Simulation summary

r²SCAN ΔSCF on r²SCAN+rVV10 geometries gives a surface In atom (bonded to 4 O, and to O of the adsorbate; 1.2 Å below the adsorbate-free surface's top heavy atom) beside intact adsorbed RuO4 on clean amorphous InGaZnO4 surface (areal coverage of 0.86 per square nanometer) (remark: its lab check passed, but had no case like this; one small patch, and a learned potential made the glass; its calibration, in a metal, may not carry over) an In 3d5/2 binding energy (referenced to the vacuum level of the adsorbate-free surface, calibrated to one measured line) of 450.58 eV.